First-principles data

We ran GGA-PBEsol on the (100) ThCr2Si2-type BaNi<sub>2</sub>As<sub>2</sub> surface (8.2 Å slab) and found that its surface energy σ is 0.79 J m-2. We ran MEAM (force field) on the (100) monoclinic CoNiAl<sub>2</sub> surface (P2<sub>1</sub>) (9.1 Å slab) and found that its surface energy σ is 1.53 J m-2. We ran GGA-PBE on the (100) surface of Sc3GaN4 (I4/mmm) (9.0 Å film) and found that its surface energy σ is 0.99 J m-2. We ran GGA-PBE on the (100) surface of HfSnO4 (Cmmm) (10.1 Å film) and found that its surface energy σ is 1.02 J m-2. We ran GGA-PBE on the (001) monoclinic Hg<sub>2</sub>As<sub>3</sub>I surface (C2/c) (4.2 Å slab) and found that its surface energy σ is 0.18 J m-2. When the (10-10) hexagonal Pd<sub>2</sub>As surface (P-62m) (5.8 Å slab) is calculated with GGA-PBEsol, the surface energy σ is 1.11 J m-2. When the (100) tetragonal SrPtGe<sub>3</sub> surface (I4mm) (4.5 Å slab) is calculated with PET-OMat-S (machine-learned potential), the surface energy σ is 0.64 J m-2. When the (11-20) rhombohedral In<sub>2</sub>GaAl<sub>2</sub>As<sub>5</sub> surface (R3m) (6.2 Å slab) is calculated with PET-OMAD-S+D3(BJ) (machine-learned potential), the surface energy σ is 0.89 J m-2. We ran DFT-LDA on the (110) cubic LiCrRu<sub>2</sub> surface (Fm-3m) (8.2 Å slab) (remark: doubtful: it includes the strain energy of another functional's geometry) and found that its surface energy σ is 2.58 J m-2. When the (11-20) trigonal MgZn<sub>2</sub>O<sub>3</sub> surface (P3m1) (9.6 Å slab) is calculated with rigid-ion Morse (force field), the surface energy σ is 1.28 J m-2. When the (11-20) trigonal FePtNi surface (P3m1) (6.6 Å slab) is calculated with r²SCAN (remark: doubtful: it includes the strain energy of another functional's geometry), the surface energy σ is 2.07 J m-2. When the (010) orthorhombic Ca<sub>2</sub>SnGe surface (Amm2) (9.3 Å slab) is calculated with DFT-LDA (remark: doubtful: it includes the strain energy of another functional's geometry), the surface energy σ is 1.02 J m-2.